{"formula": "boundary diffusion of Ga in fcc Ir along the Σ11 (113)[1-10] symmetric tilt boundary", "xc": "RPBE", "remark": "the same calculation in r2SCAN missed its lab check", "solute segregation energy from the preferred site in bulk iridium (negative for binding) [eV]": -0.32}